First-principles data

crystal & space group & case & functional & remark & result & experiment \\
\hline
NiZnGa2 & P-3m1 & - & DFT (PBEsol) & - & N(E_F) 0.516 states/eV per atom; Fermi velocity averaged over the Fermi surface 7.741 10⁵ m/s & - \\
PbSrHf2O6 & Pmm2 & - & MACE-MPA-0 (machine-learned potential) & - & atomic volume 14 A^3/atom & - \\
layered perovskite Sr2MoO4 & - & at 2 GPa & DFT (PBEsol) & - & atomic volume 14 A^3/atom & - \\
8H-carborundum & - & started as P63mc & HSE06@PBE & - & theoretical minimum vertical band gap 3.890 eV & SiC (3C, F-43m): smallest direct gap 6.0 eV (298 K) \\
K2TaSbO6 & Fm-3m & - & r2SCAN meta-GGA & - & atomic volume 13 A^3/atom & - \\
rock-salt silver(I) chloride & - & +0.75% uniaxial strain along [110] & HSE06@PBE & - & theoretical energy band gap 2.3 eV & unstrained AgCl (Fm-3m): band gap 3.2 eV (indirect) \\
B2 IrAl & Pm-3m & at 8 GPa & LDA (VWN) & doubtful & density of states N(E) averaged over approximately E_F ± 0.2 eV 0.272 states/eV per atom; Fermi velocity averaged over the Fermi surface 4.524 10⁵ m/s & - \\
Li4NiF7 & Pmn21 & - & r2SCAN meta-GGA & - & highest spin moment of any atom 1.020 μB & - \\